First-principles data

formula; space group; system; method; remark; result
monoclinic BaSn2O2(OH)2; P21/m; Cl at the O position (ClO), 2e (0.53, 0.25, 0.36); r2SCAN+rVV10 with HSE06 band edges; -; "(+1/-1) transition level above the valence band 1.76 eV; (+1/-1) transition level below the conduction band 0.89 eV"
K2LiInAs2; Cmce; O on As's site, site 8f at 0 0.1 0.23; HSE; further charges may be stable; "(+1/-1) transition level above the valence band 1.29 eV; (+1/-1) transition level below the conduction band 0.13 eV"
rhombohedral K2SrCr2O8 (01-15); R-3m; outermost layer O, subsurface 2 O, from the bulk band edges; r²SCAN; -; CBM depth below vacuum 4.06 eV
wurtzite ZnO; -; Cu–Li complex (CuZn–LiZn); HSE; Li_Zn probably holds its hole too weakly here; "Eb for Fermi level in the middle of the gap (isolated defects minus complex) 0.07 eV; Eb for Fermi level at the conduction band minimum (isolated defects minus complex) 0.07 eV"
monoclinic Ga3AlN4; Pm; -; r²SCAN; -; E_f -0.89 eV per atom
monoclinic Ba2Si3O8 (001); P21/c; outermost layer O, subsurface Ba, 2 O, BaSi, O, 2 O, Si, 2 O, Si, Si, 2 O, Si, 2 O, O, BaSi and O; r²SCAN; -; surface formation energy 1.18 J/m²
monoclinic Ga2O3; -; In–vacancy complex (InGa–VGa); HSE; "In_Ga–v_Ga(+1) can rearrange into a lower defect; In_Ga–v_Ga can rearrange into a lower defect; the host may rearrange around In_Ga–v_Ga(+1); shallow levels aren't counted"; q_max (most positive stable charge) 1 e
monoclinic YCuTeS; P21/c; H interstitial defect (H(i)), optimal growth conditions for forming the defect; r2SCAN with HSE06 band edges; -; "defect formation energy of the +1 charge state for EF at the valence band edge 1.33 eV; defect formation energy of the 0 charge state for EF at the valence band edge 1.80 eV; defect formation energy of the -1 charge state for EF at the valence band edge 2.40 eV"